We ran r2SCAN on Lu$_{7}$U$_{2}$N$_{10}$ (R-3m) (remark: the magnetic order is undecided) and found that its maximum on-site magnetic moment is 0.96 μB, its saturation magnetization is 0.11 T, its spin polarization ratio at the Fermi energy (absolute value) is 63 % and its energy by which FM order is favored over the best competing order is 1 meV per magnetic atom.

We ran HSE06 on Cs$_{5}$Co$_{2}$O$_{7}$ (Cmce) and found that its maximum on-site magnetic moment is 2.95 μB, its saturation magnetization is 0.03 T and its energy by which FM order is favored over the best competing order is -143 meV per magnetic atom.

When MnMoBr$_{6}$ (R3) is calculated with r2SCAN+U+rVV10, the maximum on-site magnetic moment is 4.31 μB, the saturation magnetization is 0.37 T and the energy by which FM order is favored over the best competing order is 4 meV per magnetic atom.

When K2OsI6 (I4/mmm) is calculated with r2SCAN+rVV10, the maximum on-site magnetic moment is 1.21 μB, the saturation magnetization is 0.00 T and the energy by which FM order is favored over the best competing order is -26.9 meV per magnetic atom.

We ran r2SCAN+U on Mg$_{4}$Ni$_{3}$O$_{5}$(OH)$_{2}$F$_{2}$ (P3m1) and found that its maximum on-site magnetic moment is 1.68 μB and its saturation magnetization is 0.00 T.

We ran r2SCAN on BaCuCrS$_{3}$ (Cmcm) and found that its maximum on-site magnetic moment is 2.92 μB, its saturation magnetization is 0.29 T and its energy by which FM order is favored over the best competing order is 2 meV per magnetic atom.

When CrSCl (Pbcm) is calculated with r2SCAN+rVV10, the maximum on-site magnetic moment is 2.61 μB, the saturation magnetization is 0.00 T and the energy by which FM order is favored over the best competing order is -126.5 meV per magnetic atom.

When Ba7Fe2O10 (I4/mmm) is calculated with r2SCAN+U, the maximum on-site magnetic moment is 3.73 μB, the saturation magnetization is 0.00 T and the energy by which FM order is favored over the best competing order is -183 meV per magnetic atom.

When VMoBr$_{6}$ (P4$_{2}$/m) is calculated with r2SCAN (remark: the magnetic order is undecided), the maximum on-site magnetic moment is 2.10 μB, the saturation magnetization is 0.05 T and the energy by which FM order is favored over the best competing order is -30 meV per magnetic atom.

We ran r2SCAN on KCu2O4 (Fmmm) and found that its maximum on-site magnetic moment is 0.16 μB, its saturation magnetization is 0.11 T, its spin polarization ratio at the Fermi energy (absolute value) is 100 % and its energy by which FM order is favored over the best competing order is 31 meV per magnetic atom.

When Ca2CuNiN2 (P42/mnm) is calculated with r2SCAN, the maximum on-site magnetic moment is 0.64 μB, the saturation magnetization is 0.13 T, the spin polarization ratio at the Fermi energy (absolute value) is 100 % and the energy by which FM order is favored over the best competing order is 9 meV per magnetic atom.

We ran r2SCAN+U on RbFe$_{2}$F$_{7}$ (Cm) and found that its maximum on-site magnetic moment is 4.09 μB, its saturation magnetization is 0.08 T, its spin polarization ratio at the Fermi energy (absolute value) is 33 % and its energy by which FM order is favored over the best competing order is -112 meV per magnetic atom.

We ran r2SCAN on Sr$_{2}$TaO$_{4}$ (I4/mmm) and found that its maximum on-site magnetic moment is 0.22 μB, its saturation magnetization is 0.00 T, its spin polarization ratio at the Fermi energy (absolute value) is 0.0 % and its energy by which FM order is favored over the best competing order is -15 meV per magnetic atom.

When LiCo$_{3}$O$_{4}$ (P-3m1) is calculated with r2SCAN+U, the maximum on-site magnetic moment is 2.37 μB, the saturation magnetization is 0.00 T and the energy by which FM order is favored over the best competing order is -95 meV per magnetic atom.

We ran r2SCAN on NaLi2MnP2 (I-42d) and found that its maximum on-site magnetic moment is 3.78 μB, its saturation magnetization is 0.43 T, its spin polarization ratio at the Fermi energy (absolute value) is 100 % and its energy by which FM order is favored over the best competing order is 65 meV per magnetic atom.

We ran r2SCAN+U+rVV10 on NaTi2Cl6 (C2/m) (remark: the magnetic order is undecided) and found that its maximum on-site magnetic moment is 1.19 μB, its saturation magnetization is 0.17 T and its energy by which FM order is favored over the best competing order is 0.1 meV per magnetic atom.